With harmonic transition-state theory on optB88-vdW//rev-vdW-DF2, we obtain for the reaction Rh(MeCp)(chd)* → Rh(cyclo[CH2CHCHCHCHCH])(MeCp)* + H* on Rh(111) precovered with 7.6 O per nm² (1.57 nm² cell, chd: 1,3-cyclohexadiene) (remark: the same calculation in rev-vdW-DF2 missed its lab check on clean surfaces' barriers; the layer has a lower arrangement that the search missed; the layer rearranges into a higher form than its reference, and a lower one may exist; the search may have missed a lower arrangement of the layer; any barrier to entering the layer is left out; may be too fast, as any rise to the separated fragments isn't counted) a log10 of the reactive sticking probability at 300 °C, assuming no blocking by the layer of 0.0.
With r²SCAN, we obtain for an O atom (bonded to 3 Ga; 3.00 Å from the defect) at an O vacancy holding one H (charge +1; as H on metal; the missing O was bonded to 2 Ga and 1 Zn; nearest metals Ga at 1.7 Å, Zn at 1.8 Å, Ga at 3.0 Å, Zn at 3.3 Å and Ga at 3.5 Å) in amorphous gallium-zinc oxide (2:1 Ga:Zn) (remark: such values missed their lab check; a learned potential made the glass) a ¹⁷O quadrupole coupling C_Q (eQV_zz/h) of 4.36 MHz and an EFG asymmetry parameter η of 0.63.
With optB88-vdW//rev-vdW-DF2, we obtain for *CH₃OH → *CH₂OH + *H on Ru(0001) predosed with fluorine to 11.8 atoms nm⁻² (1.02 nm² cell) (remark: not checked against measurements; the layer rearranges into a higher form than its reference, and a lower one may exist) a reaction energy with each species adsorbed separately of 1.47 eV.
With HSE06, we obtain for Ge at the Zn position (GeZn) in ZnTe (net spin 1 μB at charge +1 and 0 μB at charge 0) (remark: such barriers missed their lab check, and real ones can be far lower) a classical barrier for electron capture at charge state +1 (configuration-coordinate diagram) of 1.15 eV, a Marcus activation energy for electron capture by the defect in charge state +1 of 1.26 eV, a classical activation energy for hole capture at charge 0, from the CC diagram of 0.48 eV and a Marcus hole-capture barrier, q = 0 of 0.33 eV.
With ωB97X-D3(BJ), we obtain for the gas-phase SiBr₄ + GeH₃ → SiBr₃ + GeH₃Br abstraction transition state (doublet path) an imaginary frequency magnitude of 213 cm⁻¹, a Hirshfeld group charge Q of the atoms originating from the first reactant of -0.12 e and a net spin population on the first reactant fragment of 0.58.
Calculations on an O atom (neighbours Zn at 1.95 Å (which has 4 O), Zn at 2.04 Å (4 O), In at 2.13 Å (5 O), In at 2.39 Å (3 O); 3.52 Å from the defect) at an O vacancy holding one H (charge -1; as H on metal; the missing O was bonded to 2 In and 2 Zn; nearest metals Zn at 1.9 Å, In at 2.1 Å, Zn at 2.4 Å, In at 2.5 Å and Zn at 2.9 Å) in amorphous In-Zn oxide (In:Zn = 1:2) with r²SCAN (remark: such values missed their lab check; a learned potential made the glass; it may ionize in a larger cell; metals trap two of the electrons, and in HSE06 such forms are almost never as stable as charge +1; includes a lasting rearrangement of the glass) yield a ¹⁷O quadrupole coupling C_Q (eQV_zz/h) of -3.03 MHz and an EFG asymmetry parameter η of 0.37.
With r2SCAN+rVV10, we obtain for single P atom on free-standing 1H-WS₂ (monolayer), two S vacancies, one per face, at the shortest possible distance (at the transition state for passing through) (remark: bonds of the sheet break open) an out-of-plane distance from the sheet's midplane of 0.00 Å, an atoms-in-molecules (Bader) charge of the phosphorus atom of -0.68 e, an atomic magnetic moment of P, integrated over the PAW sphere of 0.04 Bohr magnetons, a nearest-neighbor distance from guest P to sheet W of 2.21 Å, a largest shift in position of a sheet atom of 0.62 Å and a strain energy of the sheet of 4.63 eV.
With r2SCAN+rVV10, we obtain for the etch step HCl(g) → Cl (on 3 Ti) + H (on 3 Ti) (HCl breaking its H-Cl bond) on bare Ti-terminated TiN(111) (0.93 nm² cell) (remark: its electronic state is in doubt; r2SCAN+rVV10's magnetism here may be an artefact) a change in zero-point energy from the separated reactants to the product of 0.06 eV.
Calculations on the reaction Zr(CH3O)(MeCp)2(CH3)(g) + 25/6 Al(CH3CH(CH2)CH3)3(g) → ZrAl3(s) + 7/6 Al(MeCp)(g) + cyclo[C(CH2)CHCHCHCH](g) + 25/4 CH3CH(CH3)CH3(g) + 25/4 CH3C(CH2)CH3(g) + CO(g) + 35/12 H2(g) with rev-vdW-DF2 (remark: this method missed its lab check, putting depositions too far uphill) yield an electronic contribution to the reaction energy of 5.76 eV, a free energy of reaction, ΔGr, at 200 °C and a partial pressure of 1 bar for each gas of -4.58 eV, a free energy of reaction, ΔGr, at 300 °C and a partial pressure of 1 bar for each gas of -6.50 eV and a free energy of reaction, ΔGr, at 400 °C and a partial pressure of 1 bar for each gas of -8.41 eV.
With transition-state theory on HSE06-D3(BJ)//r2SCAN+rVV10, we obtain for the reaction SiH3* → SiH2* + H* (decomposition of an adsorbed fragment; the group's H moves to a surface Si atom that is two bonds from its site) at the two atoms of one dimer (Si-SiH3 and Si-H) on otherwise clean Si(001)-2×1 under +3.0% in-plane strain (2.51 nm² cell) (remark: r2SCAN+rVV10 missed its lab check on barriers; a bare dimer is flat rather than buckled in some state; a spin crossing wasn't calculated; on this stretched face a flat dimer may be lower; this method's largest rise lies between other states) a log10 of the rate coefficient in s⁻¹ for crossing the barrier from the path's starting point at 400 °C of 5.8, a log10 of the rate coefficient in s⁻¹ for crossing the barrier from the path's starting point at 600 °C of 7.3, a log10 of the rate coefficient in s⁻¹ for crossing the barrier from the path's starting point at 800 °C of 8.2 and a log10 of the rate coefficient in s⁻¹ for crossing the barrier from the path's starting point at 1000 °C of 8.9.
With r2SCAN+rVV10 on rescaled rev-vdW-DF2 geometries, we obtain for outward diffusion of N at the Mo(111) surface (the most weakly bound atom of an adsorbed layer of 9.7 N atoms/nm² (5 per cell), with the others left on the surface, from its most stable site up to 2.15 Å deep to that on the surface) (remark: not checked against measurements; the layer reconstructs the surface, and other reconstructions may be lower; metastable, as a structure with one of the layer's atoms under the surface lies lower; a whole plane shifted sideways, so it may depend on the slab's size; the saddle leads to a state with another adatom moved) an overall energy barrier without zero-point correction of 1.28 eV.
With DD-r2SCAN, we obtain for Ti on Si's site next to a vacancy of Si in 4H-SiC (space group P63mc) (on the hexagonal site of Si and the quasi-cubic site of Si, net spin 2 μB at charge 0 and 3 μB at charge -1, in a metastable form at charge 0) (remark: the same atoms are lower as another defect; may be a broken-symmetry spin state; the spin is unsure; the pair isn't bound at some charges; such values missed their lab check) an E(q = 0, Req of q = -1) − E(q = 0, Req of q = 0) of 0.26 eV, a HR factor, q = 0, starting at the q = -1 geometry of 3.7, a ħω_eff, charge state q = 0, along the 0/-1 configuration coordinate of 60 meV, an E(q = -1, Req of q = 0) − E(q = -1, Req of q = -1) of 0.25 eV, a HR factor, q = -1, starting at the q = 0 geometry of 3.5 and a ħω_eff, charge state q = -1, along the 0/-1 configuration coordinate of 60 meV.